{"formula": "Nb4TaHfB8", "sg": "C2/m", "xc": "DFT-r2SCAN", "DOS within ~0.4 eV of EF [states/eV per atom]": 0.236, "mixing enthalpy with respect to Immm HfNb2B4 and Immm TaNb2B4 [meV atom⁻¹]": -3.245}
{"formula": "ScHf3Ir12", "sg": "P4/mmm", "case": "neutral Ir vacancy (site 4 of 5), 32-atom cell", "xc": "HISS", "DOS within ~0.4 eV of EF [states/eV per atom]": 0.518}
{"formula": "BiMoO4", "sg": "Pnc2", "xc": "DFT-PBEsol", "remark": "doubtful: the average over energy may be far from the value at the Fermi level itself, and can even change the other way", "DOS within ~0.4 eV of EF [states/eV per atom]": 0.347}
{"formula": "Mn5FeGe3", "sg": "P63/mcm", "case": "neutral Fe vacancy, 36-atom cell", "xc": "DFT-PBEsol", "DOS within ~0.4 eV of EF [states/eV per atom]": 0.863, "spin polarization near the Fermi level [%]": 4.85, "M_tot per cell [Bohr magnetons]": 48.53, "maximum site-projected spin moment [Bohr magnetons]": 2.545}
{"formula": "Hg3CdSrBa", "sg": "R3m", "xc": "DFT-PBEsol", "DOS within ~0.4 eV of EF [states/eV per atom]": 0.658, "mixing enthalpy with respect to F-43m BaSrHg4 and F-43m BaSrCd4 [meV atom⁻¹]": -11.66}
{"formula": "TiNiSi", "sg": "P-62m", "xc": "DFT-r2SCAN", "remark": "doubtful: the average over energy may be far from the value at the Fermi level itself, and can even change the other way", "DOS within ~0.4 eV of EF [states/eV per atom]": 0.591}
{"formula": "NiTi5Sb3", "sg": "P63/mcm", "case": "substitutional Hf on the Ti site (HfTi) (8-fold site), 1 in 20", "xc": "DFT-r2SCAN", "DOS within ~0.4 eV of EF [states/eV per atom]": 0.720}
{"formula": "GaIrZr4", "sg": "P4/mcc", "case": "neutral vacant Ga site (VGa), 24-atom cell", "xc": "DFT-HSE06", "DOS within ~0.4 eV of EF [states/eV per atom]": 0.945}
{"formula": "Sr4Mg3", "sg": "Cmmm", "case": "In substituting for Mg, 1 in 12", "xc": "DFT-PBEsol", "DOS within ~0.4 eV of EF [states/eV per atom]": 1.056}
{"formula": "L12 TaCo3", "sg": "Pm-3m", "case": "Li substituting for Co, 1 in 24", "xc": "BLYP", "DOS within ~0.4 eV of EF [states/eV per atom]": 1.034}
{"formula": "Ir6CrTi", "sg": "P-6m2", "case": "substitutional Fe on the Ir site (FeIr) (site 2 of 2), 1 in 18", "xc": "DFT-PBEsol", "DOS within ~0.4 eV of EF [states/eV per atom]": 0.674, "spin polarization near the Fermi level [%]": -10.43, "M_tot per cell [Bohr magnetons]": 0.592, "maximum site-projected spin moment [Bohr magnetons]": 1.526}
{"formula": "Ti2Te3", "sg": "R-3", "case": "substitutional P on the Te site (PTe), 1 in 18", "xc": "DFT (LDA)", "DOS within ~0.4 eV of EF [states/eV per atom]": 0.804}
{"formula": "Ni12Y2P7", "sg": "P-6", "case": "substitutional S on the P site (SP) (3-fold site), 1 in 14", "xc": "DFT-r2SCAN", "DOS within ~0.4 eV of EF [states/eV per atom]": 0.538}
{"formula": "CuSr", "sg": "Pnma", "case": "neutral vacant Cu site (VCu) (site 1 of 2), 32-atom cell", "xc": "r2SCAN+SOC", "DOS within ~0.4 eV of EF [states/eV per atom]": 0.554}
{"formula": "NbVMo6", "sg": "P4/mmm", "case": "W substituting for Mo (site 2 of 3), 1 in 24", "xc": "OFR2", "DOS within ~0.4 eV of EF [states/eV per atom]": 0.544}
{"formula": "delta′-Ti2N", "case": "substitutional Sb on the Ti site (SbTi), 1 in 20", "xc": "DFT-PBEsol", "DOS within ~0.4 eV of EF [states/eV per atom]": 0.572}
{"formula": "4Hc-TaSe2", "case": "substitutional Cr on the Ta site (CrTa) (site 1 of 2), 1 in 12", "xc": "r2SCAN+rVV10", "DOS within ~0.4 eV of EF [states/eV per atom]": 0.563, "spin polarization near the Fermi level [%]": -12.60, "M_tot per cell [Bohr magnetons]": 2.07, "maximum site-projected spin moment [Bohr magnetons]": 2.770}
{"formula": "BiCa8Sb5", "sg": "I-4", "case": "substitutional In on the Sb site (InSb) (site 1 of 2), 1 in 10", "xc": "DFT-r2SCAN", "DOS within ~0.4 eV of EF [states/eV per atom]": 0.251}
{"formula": "Mg2RhSi", "sg": "P63/mmc", "xc": "optB86b-vdW", "remark": "doubtful", "DOS within ~0.4 eV of EF [states/eV per atom]": 0.223}
{"formula": "Ga2Sc6O", "sg": "Fm-3m", "case": "neutral Sc-on-Ga antisite (ScGa), 36-atom cell", "xc": "vdW-DF3-opt2", "DOS within ~0.4 eV of EF [states/eV per atom]": 0.982}
{"formula": "CuRh5Sc2B2", "sg": "P4/mbm", "case": "neutral Cu-on-Rh antisite (CuRh) (4-fold site), 40-atom cell", "xc": "DFT-r2SCAN", "DOS within ~0.4 eV of EF [states/eV per atom]": 0.448}
{"formula": "Bi3Ca5O12", "sg": "P-62m", "case": "neutral vacant Ca site (VCa) (7-fold site), 40-atom cell", "xc": "DFT-HSE06", "DOS within ~0.4 eV of EF [states/eV per atom]": 0.000}
{"formula": "Zn3Y6SiGe2", "sg": "C2/m", "xc": "r2SCAN+D3(BJ)", "DOS within ~0.4 eV of EF [states/eV per atom]": 0.467, "mixing enthalpy with respect to P4/mmm Y2ZnSi and P4/mmm Y2ZnGe [meV atom⁻¹]": 0.056}
{"formula": "Nb2Ta", "sg": "Cmmm", "case": "neutral Ta-on-Nb antisite (TaNb) (next to 8 Nb), 24-atom cell", "xc": "DFT-HSE06", "DOS within ~0.4 eV of EF [states/eV per atom]": 1.161}
{"formula": "Zn3Cu2Y", "sg": "P6/mmm", "case": "substitutional Cd on the Cu site (CdCu), 1 in 12", "xc": "HSE12s", "DOS within ~0.4 eV of EF [states/eV per atom]": 0.392}
{"formula": "Cr2LuLaCSi2", "sg": "Cmcm", "xc": "DFT-PBEsol", "DOS within ~0.4 eV of EF [states/eV per atom]": 0.823, "mixing enthalpy with respect to I4/mmm La2Cr2CSi2 and I4/mmm Lu2Cr2CSi2 [meV atom⁻¹]": 26.99}
{"formula": "CaAg2Sn", "sg": "Pmmn", "xc": "DFT-r2SCAN", "remark": "doubtful: it relaxed to a cell whose proportions differ from the given one's by over 8%", "DOS within ~0.4 eV of EF [states/eV per atom]": 0.258}
{"formula": "ZnFeLa2O6", "sg": "R-3", "case": "neutral vacant O site (VO), 40-atom cell", "xc": "DFT-PBEsol", "DOS within ~0.4 eV of EF [states/eV per atom]": 0.350, "spin polarization near the Fermi level [%]": -81.28, "M_tot per cell [Bohr magnetons]": 11.99, "maximum site-projected spin moment [Bohr magnetons]": 3.705}
{"formula": "Ni3ZrGe2Si2", "sg": "Pm", "xc": "MGGAC", "DOS within ~0.4 eV of EF [states/eV per atom]": 0.404}
{"formula": "V4MoAl", "sg": "P4/mmm", "case": "Tl substituting for Al, 1 in 4", "xc": "DFT-r2SCAN", "DOS within ~0.4 eV of EF [states/eV per atom]": 0.914}
{"formula": "YMgGe", "sg": "I4/mmm", "xc": "DFT-PBEsol", "DOS within ~0.4 eV of EF [states/eV per atom]": 0.357}
{"formula": "LaLu3Ni4Sn2", "sg": "Amm2", "xc": "MS0", "DOS within ~0.4 eV of EF [states/eV per atom]": 0.590}